Simulation summary

When one impact of a neutral 25 eV Ar atom on α-cristobalite SiO2(101) with 4.9 Si-H per nm² (incident along the normal, on a line that passes 0.66 Å from H 0.8 Å above the top and 1.16 Å from Si 0.5 Å below the top, slab at 0 K) is calculated with r²SCAN molecular dynamics (remark: one trajectory, not a mean), the greatest depth of the Ar (below the host's highest atom, negative above it) is 0.40 Å, the closest approach of the projectile to any H atom is 1.46 Å, the closest approach of the projectile to any O atom is 1.86 Å and the closest approach of the projectile to any Si atom is 1.81 Å.

We ran r²SCAN molecular dynamics on one impact of a neutral 50 eV Ar atom on bare (0001) surface of β-Si3N4 in a reconstructed form (angle of incidence 55° (normal = 0°), 0.82 Å from N 0.5 Å below the top and 1.53 Å from Si 1.9 Å below the top, 0 K) (remark: one trajectory, not a mean) and found that its greatest depth of the Ar (below the host's highest atom, negative above it) is 0.50 Å, its closest approach of the projectile to any N atom is 1.55 Å, its closest approach of the projectile to any Si atom is 1.54 Å, its greatest recoil energy of any of the slab's Si atoms is 9.82 eV and its greatest recoil energy of any of the slab's N atoms is 7.62 eV.

When one impact of a neutral 25 eV Ar atom on hydroxylated monoclinic HfO2(-111) with 2.3 singly coordinated and 2.3 bridging OH per nm², after OH-for-Cl exchange at 3.1 per nm² (normal incidence, impact line 0.33 Å from a Hf atom 1.4 Å below the top and 1.66 Å from an O atom 0.9 Å below the top, slab at 0 K) is calculated with r²SCAN molecular dynamics (remark: one trajectory, not a mean), the greatest depth of the Ar (below the host's highest atom, negative above it) is -0.11 Å, the closest approach of the projectile to any Cl atom is 3.14 Å, the closest approach of the projectile to any H atom is 2.96 Å, the closest approach of the projectile to any Hf atom is 1.58 Å, the closest approach of the projectile to any O atom is 2.07 Å and the greatest recoil energy of any of the slab's O atoms is 0.80 eV.